Q: What does rev-vdW-DF2 give for a neutral native carbon interstitial in 2H graphite (carbon) (48-site supercell, all Δμ = 0 relative to the elemental phases)?
A: The defect formation enthalpy ΔHf is 7.07 eV.

Q: What does DFT-PBEsol give for the PdNiGeSi(010) surface [#11] (slab thickness = 3.4 Å)?
A: The E_vac − EF is 4.64 eV.

Q: What does HSE06@PBE give for a thin film exposing the (110) face of sodium chloride (NaCl) (about 8 Å thick, with potassium in place of the outermost sodium)?
A: The IP is 6.61 eV.

Q: What does DFT-PBE give for an arsenic substitutional on tellurium (next to 1 Cd and 3 Hg) in CdHg₂Te₃ [#156] (1-in-12 replacement) (remark: doubtful: it includes the strain energy of another functional's geometry)?
A: The ΔE_sub is 1.28 eV.